alpha-MoB2 [P6/mmm], (11-20) surface, 9.1 Å film by r²SCAN+SOC -> density of states within about 0.2 eV of the Fermi level 0.455 states/eV per atom
LaAuAl₃ intermetallic [I4mm, tetragonal], (100) slab, 4.4 Å film by PBEsol -> density of states within about 0.2 eV of the Fermi level 0.614 states/eV per atom
FeB-type TiSi [Pnma, orthorhombic], (001) slab, 7.4 Å film by r2SCAN -> density of states within about 0.2 eV of the Fermi level 0.970 states/eV per atom
AgAl₄ intermetallic [C2/m, monoclinic], (100) slab, 4.1 Å film by LDA -> density of states within about 0.2 eV of the Fermi level 0.388 states/eV per atom
FeNi₂ intermetallic [I4/mmm, tetragonal], (001) slab, 15.9 Å film by PBE -> density of states within about 0.2 eV of the Fermi level 0.884 states/eV per atom, spin polarisation near the Fermi level -61.22 %, largest spin moment on one atom 2.675 μB
tantalum vanadium phosphide TaVP₂ [Imm2, orthorhombic], (100) slab, 8.0 Å film by PBEsol -> density of states within about 0.2 eV of the Fermi level 0.836 states/eV per atom
CoNi4Al5 [P4/mmm], (110) surface, 4.0 Å film by PBEsol -> density of states within about 0.2 eV of the Fermi level 0.849 states/eV per atom
tungsten titanium oxide WTiO₄ [I-4m2, tetragonal], (100) slab, 7.9 Å film by PBEsol+U (remark: doubtful) -> density of states within about 0.2 eV of the Fermi level 0.142 states/eV per atom
cobalt silicide Co₃Si [P6₃/mmc, hexagonal], (0001) slab, 7.8 Å film by PBE -> density of states within about 0.2 eV of the Fermi level 1.606 states/eV per atom
ω-Ti, (11-20) slab, 9.0 Å film by PBE -> density of states within about 0.2 eV of the Fermi level 1.464 states/eV per atom
iridium palladium germanide IrPdGe₂ [Pmc2₁, orthorhombic], (010) slab, 6.2 Å film by PBEsol -> density of states within about 0.2 eV of the Fermi level 0.317 states/eV per atom
Ni₂AuSn intermetallic [Fm-3m, cubic], (110) slab, 4.4 Å film by PBE -> density of states within about 0.2 eV of the Fermi level 0.674 states/eV per atom